First-principles data

crystal  space group  system  theory  remark  result
the gas-phase dissociation Si(NMe2)2(OMe)⁻ → Si(NMe2)(OMe) + NMe2⁻  -  -  ωB97M-V//ωB97X-D3(BJ)  not checked against measurements  ΔE of dissociation at 0 K 2.46 eV
amorphous multicomponent oxide with In, Ga and Zn cations in a mole ratio of 1:3:6  -  84 O atoms, defect-free, quenched sample 3  r²SCAN with semicore states  such values missed their lab check; a learned potential made the glass  avg. ¹⁷O QCC magnitude (C_Q, all sites) 3.79 MHz; average magnitude of C_Q(¹⁷O) for the 42 O atoms bonded to 3 metals 4.85 MHz; average magnitude of C_Q(¹⁷O) for the 42 O atoms bonded to 4 metals 2.72 MHz
H-passivated Ge(111) (one H per top-layer Ge)  -  recoil ejection of GeH from the surface, kick along the outward normal to the group GeH as a whole, which has 3 Ge-Ge bonds to the surface and whose Ge lies 1.55 Å below the highest atom, 1.25 nm² cell at 0 K  r²SCAN+rVV10 on r²SCAN geometries  the same calculation in r2SCAN missed its lab check on differences between elements' cohesive energies  frozen-geometry removal energy E_rem of neutral GeH 5.80 eV
α-quartz SiO2  P3221  Te_O defect, net spin 2 μB at charge +2 and 1 μB at charge +1, in a metastable form at charge +1  DFT (r2SCAN)  from an extrapolated curve; such values missed their lab check  E(q = +2, Req of q = +1) − E(q = +2, Req of q = +2) 2.12 eV
TiO2 in the rutile structure with Ca on 1 of the Ti sites and 1 O site left vacant in 16 formula units  -  lowest arrangement found, stress-free, space group Fmm2, the ideal rutile cell's axes a ≤ b  DFT-LDA  not checked against measurements; the rutile cell can't hold a distortion that may lower it; the cell is polar, so this may be a frozen ferroelectric's response; undoped rutile TiO2 comes out much too soft; includes local shifts around the defects  ionic polarization calculated from formal charges 10.7 μC cm⁻²
(O2)_i in a-Ga2O3  -  at a site beside a void where it rests at charge 0 as a triplet O2 molecule, with O bonded to no metal, and O bonded to no metal  DFT (r2SCAN)  a learned potential made the glass; not checked against measurements, and a related check on crystals missed; one site in one model  transition level ε(0/2−) measured down from the CBM 0.81 eV; transition level ε(0/−) measured down from the CBM 0.86 eV; transition level ε(−/2−) measured down from the CBM 0.76 eV
O at the Σ5 (310)[001] symmetric tilt grain boundary in fcc Rh  -  interstitial, 4.38 solute atoms per nm²  PBEsol + Landauer transport  the same calculation in r2SCAN missed its lab check on pure metals' clean boundaries; the solute changed the boundary's structure; the functionals differ widely on the added resistance; may not be converged  solute-induced increase in specific grain boundary resistance 0.014 fΩ m²; area-normalized resistance 0.557 fΩ m²; ⟨R⟩, average electron reflection probability 56.7 %; area-normalised Landauer conductance, G/A 1.017 ×10¹⁵ S/m²
Fe in place of Ti paired with a vacancy of O at the head-to-tail 90° domain wall on (101) in tetragonal PbTiO3  -  charge +1, defect at (0.5, 0.5, 0.5) and (0.5, 0, 0.5) of the non-polar parent's cell, one defect per 89 Å² of wall  r²SCAN on r²SCAN+rVV10 geometries  not checked against measurements; the periodic cell distorts the wall's potential step; uncorrected for its images' field, which can attract the wall; a lower bound  Ea for domain-wall motion past the defect (overall, easy direction) 0.332 eV; overall energy barrier for the domain wall to pass the defect, harder direction 0.391 eV
AlN (wurtzite), B content 8.33% and La content 8.33% of cation sites  -  stress-free, one quasi-random Al40B4La4N48 cell  DFT (r2SCAN)  the same calculation in r2SCAN+rVV10 missed its lab check  thickness-mode electromechanical coupling coefficient kt² 7.6 %
SiH4 adsorbed on diamond(100)-(2×1), with one H on each dimer atom  -  coverage 0.99 per nm², intact  r²SCAN+rVV10  -  surface deformation energy 0.00 eV; adsorbate preparation energy 0.00 eV; interaction term of the adsorption energy, with adsorbate and surface in their deformed geometries -0.17 eV; nonlocal correlation contribution to the adsorption energy (dispersion) -0.13 eV; ZPE change on adsorption 0.02 eV; highest harmonic wavenumber of the adsorbate 2237 1/cm
orthorhombic Hf0.5Zr0.5O2(100) slab supported on non-crystalline SiO2  -  Zr atom (bonded to 7 O at 2.02 to 2.31 Å; 2.2 Å from the defect's centre; 6.3 Å into the orthorhombic Hf0.5Zr0.5O2 from the interface) at an O vacancy (charge +2; 5.7 Å into the orthorhombic Hf0.5Zr0.5O2 from the interface) in a stack  HSE06 ΔSCF  atoms' shifts narrowly missed their lab check; one small model of the interface; the alloy is an ordered stand-in; atoms move off their sites; the defect has rebonded away from its first site  XPS binding-energy shift of Zr 3d from the same atom's defect-free value 0.41 eV
the gas-phase ion-pair formation e⁻ + nacnac → CH3NC(CH3)CHC(CH3)NCH2⁺ + H⁻ + e⁻  -  parent molecule: the neutral radical of the N,N'-dimethyl-2,4-pentanediiminato ligand  r²SCAN-D4//ωB97X-D3(BJ)  not checked against measurements  minimum energy thermochemically required for the reaction at 0 K 8.73 eV
Mn at the Σ5 (310)[001] symmetric tilt grain boundary in fcc Cu  -  one solute atom per 0.81 nm²  DFT (r2SCAN)  only its sign was checked against measurements  Δ(2γ_int) per solute atom in the Rice-Wang model, solute at its most stable site on either fracture surface (negative = embrittling) 0.37 eV; change in work of separation per unit area (solute at its most stable site on either fracture surface) 0.07 J/m^2
elementary step *Ru(tmm)(CO)2 → *Ru(CO)2 + *tmm over Ru(10-11)  -  tmm: trimethylenemethane  harmonic transition-state theory on rev-vdW-DF2  this method missed its lab check on barriers  log10 of the forward rate coefficient in s⁻¹ at 200 °C 6.2; log10 of the forward rate coefficient in s⁻¹ at 300 °C 7.6; log10 of the forward rate coefficient in s⁻¹ at 400 °C 8.7; log10 of the reverse rate constant in s⁻¹ at 300 °C, per site at unit coverages 3.6
clean (100)-oriented TiN surface  -  reaction [C4H7O]* + Hf(NMe2)4 → NMe2* + [C4H7O]Hf(NMe2)3* (Hf(NMe2)4 = tetrakis(dimethylamido)hafnium) at a full inhibitor layer of butanal (bound by butanal → C4H7O* + ½ H2; 5.6 per nm²), less one molecule per cell,, 1.78 nm² cell, gas at 10 Pa  transition-state theory on optB88-vdW//r²SCAN+rVV10  not checked against measurements; an unconfirmed saddle; with estimated vibrations  lg(k/s⁻¹) for the reaction starting from the adsorbed state, 250 °C -8.9
single missing O atom in a stack of amorphous HfO2 between two TaN(001) electrodes with 4.8 further O atoms per nm²  -  9.6 Å from the electrode's outer plane at interface 2, in the amorphous HfO2, at a site bonded to 4 Hf, 8.0×10¹³ per cm²  hybrid DFT (HSE06)  one site in one model  charge state adopted at the electrode's Fermi energy 0.00 e; smallest Hf-Hf separation across the vacancy 3.21 Å
amorphous Al2O3 between Mo(110) electrodes with 6.2 more O per nm²  -  O atom (bonded to 1 Al at 1.81 Å and 2 Mo at 1.97 to 2.06 Å; 2.5 Å from the defect's centre; 1.3 Å outside the electrode's outer plane) at a Mo vacancy (0.3 Å outside the electrode's outer plane) in a stack  r²SCAN ΔSCF  atoms' shifts narrowly missed their lab check; one small model of the interface; the stack has a lower, rebuilt form  XPS binding-energy shift of O 1s from the same atom's defect-free value -0.72 eV
oxygen vacancy near the HfO2/Si(001) interface  -  6.5 Å into the amorphous HfO2 from interface 1, the upper (001) face of Si against HfO2, at a site bonded to 3 Hf  hybrid DFT (HSE06)  one site in one model; a lower structure may be missing; this method missed its lab check; includes rebonding  1D configuration coordinate offset ΔQ, charge states +2/+1 5.8 amu^½ Å
BN  F-43m  Zr_i defect, in the lowest form on its migration path  DFT (r2SCAN)  not checked against measurements  lowest principal value of the elastic dipole tensor for q = +2, EF = E_VBM (positive = expansive) 49.8 eV; intermediate principal value of the force dipole tensor (elastic dipole, positive for dilation of the crystal) in the +2 charge state, EF at the valence band top 61.5 eV; maximum principal elastic dipole, charge +2, EF − E_VBM = 0 (positive for expansion) 90.0 eV
the aqueous cleavage of the Si-O bond of SiF3-OB(OH)3⁻ (a cluster model of borosilicate glass) by H3PO4  -  3 further explicit waters, etchant at 1 mol/L, associative path  ωB97M-V/C-PCM//B3LYP-D4  this method missed its lab check  Int3 adduct free energy vs. free reactants (25 °C) -23.7 kJ/mol; G(INT4, adduct) − G(separated reactants) at 25 °C 7.7 kJ/mol; relative free energy ΔG of the Si–O bond-breaking transition state TS5 at 25 °C (separated reactants taken as zero) 1.0 kJ/mol; ΔGPC relative to isolated reactants (T = 25 °C) -8.6 kJ/mol
reactant complex of the gas-phase ligand exchange Pt(MeCp)(CH3)3 + Al(CH3)3 → Pt(CH3)4 + Al(MeCp)(CH3)2  -  singlet  PBE0-D3(BJ)//ωB97X-D3(BJ)  not checked against measurements  H(298 K) − ΣH(free reactants, 298 K) -15.1 kJ/mol
Ir  -  Au_Ir-Va_Ir, in the lowest form on its migration path  DFT (r2SCAN)  the same calculation in PBEsol missed its lab check  Ω_rel -2.4 Å^3
In4 cluster adsorbed on clean alpha-Al2O3(0001)  -  unreacted with the surface  r²SCAN+rVV10  this method missed its lab check; the flat form isn't level  energy of the heaped or upright form less the flat-lying form 0.63 eV
gas-phase electron-impact dissociative ionization e + GeFBr3 → GeBr3⁺ + F + 2e  -  -  PBE0-D3(BJ)//ωB97X-D3(BJ)  not checked against measurements  minimum energy thermochemically required for the reaction at 0 K 12.89 eV